Task: estimate the PBEsol+DMFT result for PdNiIn2 in Fm-3m.
Answer: maximum dynamically screened moment of a d shell in the paramagnetic state 0.063 μB, maximum instantaneous local moment of a d shell 0.930 μB and effective mass enhancement 1.192

Q: What does PBEsol+DMFT give for a neutral Al-on-Mn antisite in Mn2AgAl3 in P4/mmm (24-atom cell)?
A: The maximum dynamically screened moment of a d shell in the paramagnetic state is 2.712 μB and the maximum instantaneous local moment of a d shell is 3.068 μB.

Q: What does PBEsol+DMFT give for an Al-for-Co substitution (Al_Co) in Zr4CoP in P4/mcc (substitution level 1/4)?
A: The maximum dynamically screened moment of a d shell in the paramagnetic state is 0.165 μB and the maximum instantaneous local moment of a d shell is 1.467 μB.

Q: What does PBEsol+DMFT give for the neutral O vacancy (V_O) (site 1 of 2) in NiCr2TiO6 in R3 (simulation box of 40 atoms)?
A: The maximum dynamically screened moment of a d shell in the paramagnetic state is 3.674 μB and the maximum instantaneous local moment of a d shell is 3.776 μB.

Task: estimate the PBEsol+DMFT result for TiFe3Al2 in P4/mmm.
Answer: maximum dynamically screened moment of a d shell in the paramagnetic state 0.797 μB and maximum instantaneous local moment of a d shell 1.804 μB

Q: What does PBEsol+DMFT give for the neutral Rb vacancy (V_Rb) in RbNiC2N2Br in I4/mmm (simulation box of 28 atoms)?
A: The maximum dynamically screened moment of a d shell in the paramagnetic state is 1.603 μB and the maximum instantaneous local moment of a d shell is 1.753 μB.

Q: What does PBEsol+DMFT give for a neutral Ge interstitial in LaCoGe in P4/nmm (24-atom cell)?
A: The maximum dynamically screened moment of a d shell in the paramagnetic state is 0.428 μB and the maximum instantaneous local moment of a d shell is 1.462 μB.

Q: What does PBEsol+DMFT give for Ba3NiO4 in R-3c?
A: The maximum dynamically screened moment of a d shell in the paramagnetic state is 1.884 μB and the maximum instantaneous local moment of a d shell is 1.928 μB.